{"compound": "HfO2", "space_group": "Pca21", "system": "Al on Hf's site next to N on O's site, charge +3, spin 1/2, on the O site with 3 Hf at a mean 2.10 Å, about C1 symmetry, nucleus: O with 1 N at 1.32 Å and 2 Hf at 2.16 to 2.52 Å, 1.32 Å from the atom with the most spin", "method": "HSE06", "remark": "the electron may be partly the host's own", "smallest-magnitude principal value of the ¹⁷O hyperfine tensor [MHz]": 16.4, "¹⁷O A-tensor eigenvalue of intermediate magnitude [MHz]": 18.6, "largest-magnitude principal value of the ¹⁷O hyperfine tensor [MHz]": -106, "core-polarisation term of the isotropic ¹⁷O HFCC [MHz]": 32.7}